gaseous [(CuI)2]⁻, doublet, rearranged, anion of: copper monoiodide dimer
functional: ωB97X-D3(BJ)
minimum Hirshfeld charge on a single Cu atom: -0.21 e
maximum Cu partial atomic charge (Hirshfeld): 0.09 e
minimum Hirshfeld charge on a single I atom: -0.51 e
maximum I partial atomic charge (Hirshfeld): -0.37 e
lowest Hirshfeld atomic spin density among the Cu atoms: 0.08
highest copper atomic spin population (Hirshfeld): 0.80